* KLaTi<sub>2</sub>Se<sub>6</sub> (P4/mmm, no. 123): WC electronic DOS in a window of about ±0.2 eV centered on the Fermi energy 0.339 states/eV per atom
* Fe2Pt3Pd3 (P4mm), -2.25% biaxial strain in the (001) plane: DFT-PBE lattice parameter along the a axis 3.809 Å, c-axis length 8.016 Å, crystallographic density D<sub>x</sub> 14.51 g/cc, average distance from each atom to its closest neighbor 2.694 Å, shortest Pd–neighbor distance in the first coordination shell 2.694 Å, largest Pd–ligand distance in the first coordination shell 2.770 Å
* MnTe (P6<sub>3</sub>/mmc, no. 194), +1.2% biaxial strain in the (0001) plane: TPSS (remark: doubtful) electronic DOS in a window of about ±0.2 eV centered on the Fermi energy 0.242 states/eV per atom
* Ta3NbO10 (Pm), +0.5% uniaxial strain along [001]: DFT-PBE strain energy per atom 0.204 meV per atom, σ<sub>uniaxial</sub> (tensile > 0) 1.149 GPa
* Sc<sub>2</sub>AlN<sub>3</sub> (P-3m1, no. 164): DFT-PBE volume 10.5 Å³ per atom
* WMo (Cmmm, no. 65), +2.4% biaxial strain in the (100) plane: EAM (force field) (remark: without LO-TO splitting) highest-frequency Γ mode without LO–TO splitting 246 1/cm
* TiYTa<sub>2</sub>O<sub>8</sub> (C2, no. 5): SevenNet-l3i5 (machine-learned potential) formation energy from the elements -2.97 eV atom⁻¹
* ScSbSe<sub>2</sub>Te, atomically thin sheet: rSCAN calculated lowest direct bandgap 1.476 eV
* CoAgCu2Al6 (P3m1), +4.5% shear strain between [1-100] and [11-20]: DFT-PBEsol electronic DOS in a window of about ±0.2 eV centered on the Fermi energy 0.209 states/eV per atom, strain energy per atom 5.503 meV per atom, shear stress component 2.670 GPa
* In<sub>4</sub>GaAs<sub>2</sub>Sb<sub>3</sub> (Cm, no. 8), -0.75% biaxial strain in the (100) plane: PET-OMAD-S (machine-learned potential) volume 30.4 Å³ per atom
* LuTaO<sub>4</sub> (P2<sub>1</sub>/c, no. 14): r2SCAN+rVV10 (remark: doubtful) effective mass of electrons 1.62 mₑ
* In5Ga3Se5S3 (Pm): PBE+D3 formation energy from the elements -0.60 eV atom⁻¹